First-principles data

crystal	system	method	remark	net Bader charge of the chlorine atom in the ground state [e]	Bader atomic charge q(Cl) in the core-hole final state, hole charge counted [e]	increase in the adsorbate's Bader electron population with the core hole (an overestimate of the charge transfer)
pristine Mo(110)	Cl atom (in ClSi; bonded to Si) of reacted SiCl4 (split into ClSi (on Mo) and 3 × Cl (on Mo)), adsorbate coverage of 0.89 per nm²	r2SCAN on r2SCAN+rVV10 geometries	other products may be lower	-0.75	-0.08	0.87